Calculated properties

Formula, Symmetry, Case, Functional, Cell parameter a [angstrom], Unit-cell edge length b [angstrom], c [angstrom], Mean distance between the dopant and its 6 nearest neighbours [angstrom], Relative change in volume per atom [%]
Pb5Sn2Se7, C2/m, "P substituting for Se (site 4 of 4), 1 in 14", r²SCAN, 7.450, 30.55, 4.287, 2.911, -1.247